When the reaction Cl* + aniline → NHPh* + HCl on chlorinated monoclinic HfO2(-111), with 2.3 terminal Cl and 6.9 bridging Cl per nm² (1.31 nm² cell) is calculated with ωB97M-V//r2SCAN+rVV10 (remark: r2SCAN+rVV10 missed its lab check on barriers; a lower path may exist; includes the strain of a crowded layer; the saddle may be that of another motion), the activation barrier from the adsorbed state is 1.54 eV and the apparent barrier (transition state vs. separated reactants) is 0.81 eV. We ran transition-state theory on r2SCAN+rVV10 on the reaction O-H* + MoCl5 → O-MoCl4* + HCl at a full inhibitor layer of octylphosphonic acid (bound by OctPO3H2 + OH* → PC8H18O3* + H2O; 4.1 per nm²), less one molecule per cell, on amorphous SiO2 with 4.1×10¹⁴ OH/cm² (1.45 nm² surface unit cell, gas-phase pressure of 10 Pa) (remark: not checked against measurements; an unconfirmed saddle; one patch of a glass that a learned potential made; the reference layer relaxed to a lower form; the slab has a lower form; with estimated vibrations) and found that its Arrhenius activation energy E_a with the adsorbed state as initial state, T = 400 °C is 1.02 eV, its log10 of the prefactor of the reaction from the adsorbed state in s⁻¹ at 400 °C is 11.8, its log10 of the rate constant from the adsorbed state in s⁻¹ at 400 °C is 4.1, its log k_b (base 10, backward reaction, s⁻¹) at 400 °C is 1.4 and its log10 γ (γ = reaction probability per collision) at 400 °C is -7.7. When the reaction CCTBA → Co2(CO)6* + C6H10* (CCTBA = dicobalt hexacarbonyl tert-butylacetylene) at a full inhibitor layer of butanethiol (bound by BuSH → C4H9S* + ½ H2; 5.6 per nm²), less one molecule per cell, on pristine TiN(100) (1.78 nm² surface unit cell, gas-phase pressure of 10 Pa) is calculated with transition-state theory on r2SCAN+rVV10 (remark: not checked against measurements; a surface atom is drawn up, over an unknown barrier; from a constrained structure, not a true saddle; its electronic state is in doubt; the inhibitors move aside, over an unknown barrier; the reference layer relaxed to a lower form; with estimated vibrations), the log10 of the prefactor of the reaction from the adsorbed state in s⁻¹ at 250 °C is 12.9 and the log10 of the rate constant from the adsorbed state in s⁻¹ at 250 °C is -54.9.